Simulation summary

We ran r2SCAN meta-GGA on the BaCuTe2 (10-2) surface (P21/c, monoclinic) and found that its ionization potential is 4.6 eV.
When Ag2In2Te3S (C2) is calculated with r2SCAN meta-GGA, the r2SCAN electronic dielectric constant is 9.02.